DFT results

Calculations on the vapor-phase conversion of Si(CH$_{3}$)$_{3}$(N(CH$_{3}$)$_{2}$) to SiCl(CH$_{3}$)$_{2}$(N(CH$_{3}$)$_{2}$) through ligand exchange with SiCl(CH$_{3}$)$_{3}$ (coproduct Si(CH$_{3}$)$_{4}$) with ωB97X-D3(BJ) yield a 298 K reaction entropy at 1 bar of -15.8 J/(mol K) and a zero-point vibrational energy contribution to the heat of reaction of 1.3 kJ/mol.

Calculations on rupture of the silicon–carbon bond of the low-k organosilicate model compound Si(OH)$_{3}$-CH$_{3}$ by the OH⁻ anion in an aqueous medium (4 additional explicit water molecules, 1 M etchant, associative mechanism) with LC-ωPBE-D3(BJ)/SMD//B3LYP-D4 (remark: this method missed its lab check; B3LYP-D4 and ωB97M-V disagree, so the saddle may be misplaced) yield a Gibbs free energy barrier at 25 °C (largest rise from the reactants or any preceding minimum) of 147.1 kJ/mol and a log10 k (Eyring, per bond, k in s⁻¹, 25 °C, 1 M etchant) of -13.0.

Calculations on a defect pair of a B-site vacancy and a Si dopant on a B site in c-boron nitride (charge +1, spin 3/2, about Cs symmetry, nucleus: N with 3 B at 1.52 to 1.53 Å, 2.85 Å from the atom with the most spin, mean of 2 alike) with HSE06 yield an atomic p spin population ρ$_{p}$ (PAW sphere) of 0.491 electrons.

Calculations on the band of the symmetric Ge-H stretch of GeH3 bonded to Ge (mixed with the symmetric Ge-H stretch of GeH3 bonded to Si; one mode per cell) at the reacting site after the step Ge2H6(g) → GeH3* + GeH3* (at two bonded surface atoms (bare Si and bare Ge)) on otherwise H-covered Si(110) (1.3 nm² cell) with rev-vdW-DF2 (remark: the product may have lower forms) yield a harm. freq. of 2034 cm⁻¹.

With r2SCAN, we obtain for a Ga atom (neighbours O at 1.82, 1.83 and 1.87 Å; H at 1.65 Å; nearest metal Ga at 3.07 Å; 1.65 Å from the defect) at interstitial H (charge -1; as H on metal; nearest metals Ga at 1.7 Å, In at 2.1 Å, Zn at 3.5 Å, Ga at 3.6 Å and Ga at 3.8 Å) in amorphous oxide with a metal composition of In:Ga:Zn = 1:2:1 (remark: such values missed their lab check; a learned potential made the glass; usually not the lowest form at this charge; includes a lasting rearrangement of the glass) a C_Q(⁷¹Ga) of 3.7 MHz and a quadrupolar asymmetry parameter η$_{Q}$ of 0.65.

Calculations on Si-doped AlAs (F-43m, 6.25% of Al sites substituted, 1.4×10²¹ cm⁻³) (neutral dopants in a periodic supercell, undoped r2SCAN lattice parameters, without SOC) with r2SCAN (remark: not checked against measurements) yield a number of conduction-band electrons per donor of 1.

With r2SCAN, we obtain for a defect pair of a Ca dopant on an Al site and a Ca dopant on an Al site in α-aluminium oxide (most favourable atomic arrangement for each defect charge) (remark: the pair may not be bound; not checked against measurements) a ΔV$_{rel}$ (q = -2, E$_{F}$ = E$_{V}$) of 25.2 Å3, a ΔV$_{rel}$ (q = -2, E$_{F}$ = E$_{C}$) of 9.3 Å3, a dΔE_f/dε for (001) in-plane biaxial strain (positive in tension), q = -2, ε$_{F}$ = 0 at the VBM of -964 meV/%, a strain derivative of the defect formation energy for uniaxial stress along [100] (tensile strain positive), charge state -2, E$_{F}$ at the VBM, minimum over defect orientations of -362 meV/% and a strain coefficient of the formation energy (tension positive) for uniaxial loading along [100] with free lateral relaxation, most positive over orientations, charge -2, Fermi level at E$_{V}$ of -321 meV/%.

With BEEF-vdW on rescaled rev-vdW-DF2 geometries, we obtain for Sc_Ir in IrAl(110) (Al/Ir-terminated, site depth 4.4 Å) (remark: the same calculation in rev-vdW-DF2 missed its lab check on pure metals) an energy to replace one iridium atom with scandium using the elemental solids as reservoirs of 1.37 eV.

Calculations on the ligand transfer F* + AlCl(CH3)2 → Cl* + AlF(CH3)2, which hands Cl to a top Al atom (originally bonded to 5 F) on (11$\bar{2}$0) surface of α-AlF$_{3}$ (in-plane supercell area: 1.39 nm2) with ωB97M-V//r2SCAN+rVV10 (remark: r2SCAN+rVV10 missed its lab check on barriers; a higher saddle may lie on the way; a lower path may exist) yield an activation barrier relative to the adsorbed state of 0.15 eV, a TS energy relative to separated reactants of -1.80 eV and a reverse activation barrier relative to the adsorbed products of 0.21 eV.

Calculations on the conversion of adsorbed Si$_{2}$H$_{6}$ to 2 SiH$_{3}$ adsorbates on acac/Ru(0001) at a surface ligand density of 1.9 nm⁻² (1.59 nm² cell, acac: acetylacetonate) with rev-vdW-DF2 (remark: this method missed its lab check on clean surfaces' barriers; an adsorbate has partly split; it may split as it lands; the barrier may be too high, as the path starts above the reactants' lowest state; an earlier saddle may be higher) yield an activation energy from the adsorbed reactant of 0.94 eV.

Calculations on a surface Zn atom (bonded to 3 O, and to Cl of the adsorbate; 1.3 Å below the adsorbate-free surface's top heavy atom) beside reacted SiHCl3 (split into Cl2HSi (on O) and Cl (on Zn)) on hydroxylated wurtzite ZnO(0001), with 5.6 bridging OH per nm² (coverage 0.92 per nm²) with r2SCAN+rVV10 (remark: the slab has an unscreened polarization field; other products may be lower) yield a min. Zn-O bond distance of 1.96 Å, a maximum Zn–O bond length of 1.98 Å and a length of the Zn-Cl bond to the adsorbed species of 2.27 Å.

With RPBE on rescaled rev-vdW-DF2 geometries, we obtain for one Mg_N substitutional defect at 0.8 Å depth under the ε-TaN(10$\bar{1}$1) surface with N termination (magnesium relaxes away from the ideal site) (remark: the same calculation in rev-vdW-DF2 missed its lab check on pure metals; reference state: metastable, as a structure with a displaced host atom lies over 1 eV lower) a segregation energy ΔE$_{seg}$ referenced to a like site 4.8 Å beneath the surface (negative values favour this site) of -8.34 eV.

With rev-vdW-DF2, we obtain for the reaction ScCp2Cl* + H* → ScCpCl* + CpH* on Al/Sc-terminated Al3Sc(111) precovered with 10.3 H per nm² (2.03 nm² cell) (remark: this method missed its lab check on clean surfaces' barriers; only an estimate, as no saddle converged) an E$_{act}$ vs. separately adsorbed reactants of 1.51 eV.

Calculations on a Hg dopant on a Si site in 4H-carborundum (4H polytype, charge +1, spin 3/2, on the hexagonal site of Si, about C3v symmetry, nucleus: Si with 4 C at 1.86 to 1.88 Å, 1.86 Å from the atom with the most spin, mean of 3 alike, the higher in isotropic coupling's size of 2 such) with HSE06 (remark: the isotropic part lacks core polarization) yield a smallest-magnitude principal value of the ²⁹Si hyperfine tensor of 5.83 MHz, a ²⁹Si A-tensor principal component of second-largest magnitude of 6.86 MHz and a ²⁹Si principal hyperfine coupling constant of largest magnitude of 6.89 MHz.

With HISS + one-dimensional multiphonon theory with HSE06 coupling, we obtain for a defect pair of a N-site vacancy and a Hf dopant on an Al site in aluminium nitride (AlN) (N↑ − N↓ equivalent to 1 μB at q = +3 and 0 μB at q = +2) (remark: the pair isn't bound at some charges; the repulsion is overstated; such values missed their lab check badly, and real capture can be far faster) a direct nonradiative multiphonon hole capture cross section at T = 300 K, initial charge state +2 of 8e-21 cm².

With r2SCAN, we obtain for the Cu-C pair (Cu on Rh's site and interstitial C) in Rh in Fm-3m (108-site supercell, 4.27 Å apart, sharing 1 host neighbour, C beside 6 Rh) a minimum C-Rh distance of 2.00 Å.

Calculations on a Ru dopant on an Al site in ordered Ga$_{0.25}$Al$_{0.75}$P in #215 (alloy with an ordered atomic arrangement) with r2SCAN (remark: this charge state isn't settled) yield a Q$_{Bader}$(Ru), q = -1 of 0.18 e.

With r2SCAN, we obtain for vacancy-assisted Ta migration in gold dialuminide (AuAl$_{2}$) in #225 (occupying the Al lattice site, associated with a missing Al atom) a Bader charge on Ta at the saddle point of 1.11 e, a μ(Ta) at the transition state of 0 Bohr magnetons, a saddle-point relaxation volume of 0.9 Å3, a minimum Ta-Au distance at the transition state of 2.59 Å and a minimum Ta-Al distance at the transition state of 2.83 Å.

Calculations on a defect pair of an O-site vacancy and an Y dopant on a Zr site in ordered Hf$_{0.5}$Zr$_{0.5}$O$_{2}$ in #7 (O position, neighbour shell 1 Hf + 2 Zr averaging 2.11 Å, spin moment 1 μB at q = 0, 0 μB at q = -1, metastable at q = -1) with HISS (remark: the pair isn't bound at some charges; such barriers missed their lab check, and real ones can be far lower) yield a ΔE$_{b}$ for electron capture, q = 0 (classical, from potential energy curves along the configuration coordinate) of 0.06 eV and a nonradiative electron capture barrier in the Marcus approximation, charge state 0 before capture of 0.05 eV.

With LAK with a full core hole on r2SCAN geometries, we obtain for an O atom (neighbours Ga at 1.85 Å (which has 5 O), Ga at 2.02 Å (5 O), In at 2.19 Å (6 O), In at 2.31 Å (6 O)) in In-Ga-O in the amorphous phase (In:Ga at. ratio 1:1) (defect-free quenched configuration #8, spectral broadening 1 eV, measured ZnO peak used as the energy calibration standard) (remark: such values missed their lab check; a learned potential made the glass) an O K-edge absorption onset at a cross section of 0.25 Mb of 532.79 eV, a center of gravity of the O K-edge absorption from 528 to 548 eV of 538.57 eV, an energy position of peak 1 of 2 in the O K-edge X-ray absorption near-edge structure of 534.4 eV and an E$_{peak}$ (O K-edge XAS, 2nd of 2 peaks) of 543.9 eV.

With HSE06, we obtain for a Se dopant on an O site in alpha-tellurium(IV) oxide a d$_{min}$(Se–O), q = +4 of 1.72 Å, a Δr(Se) from the lattice site, q = +4 of 1.09 Å, a d$_{min}$(Se–O), q = +2 of 1.82 Å, a Δr(Se) from the lattice site, q = +2 of 0.77 Å, a d$_{min}$(Se–Te), q = 0 of 2.46 Å and a Δr(Se) from the lattice site, q = 0 of 0.49 Å.

With r2SCAN on r2SCAN+rVV10 geometries, we obtain for the adsorbed product of the step Pt(MeCp)Me3 → Pt(MeCp)Me2* + Me* on clean Al(111) (areal coverage of 0.91 per square nanometer) (remark: the product may have lower forms) a work function with the adsorbate present of 3.75 eV.

Calculations on a self-supporting film (orientation (0001), thickness 0.79 nm) of cobalt metal (Co) in #194 (4 atomic layers thick, top surface covered by an ordered hydrogen overlayer at 9.6 atoms nm⁻², T = 300 K, current ∥ [11$\bar{2}$0], from atomic-sphere projections) with PBEsol yield a fraction of the ballistic conductance carried by the adsorbed H atoms of 0.5 %, a ballistic conductance projected onto layer 1 from the top, normalized to the total of 28.7 %, a ballistic conductance projected onto layer 2 from the top, normalized to the total of 23.8 %, a ballistic conductance projected onto layer 3 from the top, normalized to the total of 21.7 % and a ballistic conductance projected onto layer 4 from the top, normalized to the total of 25.3 %.

With r2SCAN, we obtain for diffusion of indium in bulk copper (remark: this method missed its lab check) an excess energy of In on a substitutional site over the most favorable In configuration there of 0.00 eV and a relative energy of the substitutional In–vacancy pair on Cu sites, referenced to the most stable In state there of 0.86 eV.

Calculations on the aqueous cleavage of the Si-O bond of Si(OSiH3)2F-OSiH3 (a cluster model of SiO2) by H3PO4 with H3O⁺ (3 further explicit waters, etchant at 1 mol/L, its parts already together, associative path) with ωB97M-V/C-PCM//B3LYP-D4 (remark: this method missed its lab check; the change with temperature is unreliable) yield a log10 of the Eyring rate constant per bond (s⁻¹) at 80 °C and 1 M preassociated etchant of -0.9 and a log10 of the Eyring rate constant per bond (s⁻¹) at 160 °C and 1 M preassociated etchant of -0.4.

Calculations on a defect pair of a Mg-site vacancy and an Al dopant on a Mg site in magnesium monoxide (MgO) (charge 0, spin 1/2, about Cs symmetry, nucleus: O with 6 Mg at 2.08 to 2.14 Å, 2.94 Å from the atom with the most spin, mean of 2 alike) with HSE06 (remark: HSE06, which gave the structure, may spread the hole too far; its structure isn't quite that of the measured centre) yield an oxygen-17 hyperfine interaction tensor eigenvalue closest to zero of 2.67 MHz, an intermediate-magnitude principal value of the ¹⁷O hyperfine tensor of 2.69 MHz, a largest-magnitude principal value of the ¹⁷O hyperfine tensor of -11.1 MHz and a core-polarisation term of the isotropic ¹⁷O HFCC of 3.64 MHz.

Calculations on the etch step (*Ge)SiH2(OH) + H(g) → *Ge• + SiH3(OH)(g) (H• breaking the last Si-Ge back bond, from the Si side) on Ge(111):H with one H per top Ge (in-plane supercell area: 1.25 nm2) with rev-vdW-DF2//r2SCAN+rVV10 (remark: not checked against measurements) yield an initial-state adsorption energy E$_{ads}$ (negative values indicate binding) of -0.04 eV, a ΔE$_{r}$ from isolated reactants to desorbed products of -1.30 eV, an energy change from the separated reactants to the products as adsorbed, desorption not included of -1.52 eV and an E$_{des}$ of the gaseous product of 0.22 eV.

Calculations on an O interstitial in hafnium dioxide (HfO$_{2}$) in #29 (total magnetization (μB): 0 for q = +2, 1 for q = +1, metastable minimum for q = +1) with HSE06 + one-dimensional multiphonon theory (remark: a lower electronic state was found; one charge is never the lowest (negative U); the carrier changes its orbital on the way; such values missed their lab check badly, and real capture can be far faster) yield a direct nonradiative multiphonon hole capture cross section at T = 300 K, initial charge state +1 of 1.8e-17 cm², a direct nonradiative multiphonon hole capture cross section at T = 150 K, initial charge state +1 of 3.5e-18 cm², a direct nonradiative multiphonon hole capture cross section at T = 450 K, initial charge state +1 of 3.9e-17 cm², a hole trapping coefficient at 300 K via direct multiphonon emission, trap charge state +1 prior to capture of 1.2e-10 cm³/s and an E$_{a}$(σ$_{p}$) near 300 K, q = +1 before capture of 0.05 eV.

Calculations on an In atom (bonded to 5 O; 2.74 Å from the defect) at interstitial H (charge +1; as a hydroxyl; nearest metals Zn at 2.2 Å, Zn at 2.4 Å, Ga at 2.4 Å, In at 2.7 Å and Zn at 2.8 Å) in amorphous In-Ga-Zn oxide (In:Ga:Zn = 1:3:6) with LAK on r2SCAN geometries (remark: such values missed their lab check, which had only other elements; a learned potential made the glass) yield a ¹¹⁵In C_Q of -307 MHz.

With PBEsol, we obtain for Hf$_{0.5}$Zr$_{0.5}$O$_{2}$:(Sc,H) in the polar Pca2₁ phase, 3.12% cation-site Sc and 1.56% anion-site H (stress-free cell, one SQS of composition Zr$_{16}$Hf$_{15}$ScO$_{63}$H, uniform +P to -P reversal, polar ↔ spacer layers) (remark: not checked against measurements; another path to the same state is lower) a ferroelectric switching barrier of 102.1 meV per formula unit.

With rev-vdW-DF2, we obtain for 3-atom Fe cluster supported on α-cristobalite SiO$_{2}$(101) with a single-silanol density of 4.9 nm⁻² (no chemical reaction with the support) (remark: the same calculation in r2SCAN+rVV10 missed its lab check; may include a change of the surface itself; rests on an intact structure that is metastable against reacting with the surface) an E(heaped or upright) − E(flat-lying) of -0.03 eV.

Calculations on the gas-phase dissociative ionization e⁻ + Co(NH2)(iPr-amd) → Co(iPr-amd)⁺ + NH2 + 2 e⁻ (iPr-amd: N,N'-diisopropylacetamidinato) with r2SCAN-D4//ωB97X-D3(BJ) (remark: not checked against measurements) yield a thermochemical threshold E$_{th}$(0 K) of 9.35 eV.